First-principles data

| Formula | Space group | Theory | Lattice constant a [Å] | Lattice constant b [Å] | Lattice constant c [Å] | Density [g/cm³] | Mean distance to the nearest neighbour [Å] | Shortest distance between two atoms [Å] |
|---|---|---|---|---|---|---|---|---|
| Ag2PdSn | Pmmn | DFT (LDA) | 4.622 | 5.570 | 5.140 | 11.06 | 2.763 | 2.757 |